Simulation summary

single Ru adatom at a triangular-microfacet step edge (B step) on the (0001) face of Os by transition-state theory on r²SCAN+rVV10 (remark: this method missed its lab check on barriers; functionals disagree on its spin) → jump rate per path over the step edge to the lower terrace at 25 °C 890000 s⁻¹, jump rate per path over the step edge to the lower terrace at 100 °C 1.7e+07 s⁻¹, jump rate per path over the step edge to the lower terrace at 250 °C 4.7e+08 s⁻¹, jump rate per path over the step edge to the lower terrace at 400 °C 3e+09 s⁻¹